First-principles data

| Compound | Case | Method | Remark | Energy of the crystal that it was cut from relative to the bulk monoclinic (P21/c) phase [meV per cation] |
|---|---|---|---|---|
| a free-standing (001) film of 6 cation layers cut from polar orthorhombic (Pca21) HfO2 | polar axis c, with 2 HCl taken up on each face per 26 Å² cell, faces named by its polarization as cut | PBEsol on r2SCAN+rVV10 geometries | not checked against measurements | 60.0 |
| freestanding ZrO₂ membrane with (101) faces and 8 cation layers, derived from the polar oIII polymorph (Pca2_1) | polar axis c, with 1 NH3 taken up on each face per 37 Å² cell | r2SCAN on r2SCAN+rVV10 geometries | not checked against measurements | 50.0 |
| freestanding Hf₀.₅Zr₀.₅O₂ membrane with (011) faces and 7 cation layers, derived from the polar oIII polymorph (Pca2_1) | polar axis c, Hf and Zr in alternate planes, bare | LDA on r2SCAN+rVV10 geometries | not checked against measurements | 43.3 |